Computed values

Co₂Mn₂O₃S in C2 was studied in r2SCAN, where its volume equals 13.5 Å³ per atom.

Within HSE06, KScO2 in R-3m is found to have a volume of 13.7 Å³ per atom.